Computed values

When HLiPd [No. 123] is calculated with linear response in r²SCAN, the electron-phonon coupling λ in r2SCAN is 0.25.